Calculated properties

Compound	Symmetry	System	Theory	Remark	Result
NaLuS$_2$ (sodium lutetium sulfide)	R$\bar{3}$m	ε$_{biax}$ = -1.5% in the (0001) plane	HSE06 hybrid DFT	-	theoretical band gap E$_g$ 3.1 eV
Mg$_3$HgSe$_2$Te$_2$	R3m	-	rSCAN	doubtful: it includes the strain energy of another functional's geometry	formation energy -1.0 eV atom⁻¹
Sn$_2$Cd$_3$SSe$_4$	R3m	in the unit cell of Sn$_2$Ge$_3$SSe$_4$	PET-OMat-S (machine-learned potential)	without LO-TO splitting	ω$_{max}$(Γ) 185 cm⁻¹
Zn$_8$S$_6$SeTe	R3m	-	r2SCAN meta-GGA	-	CBM effective mass 0.17 m0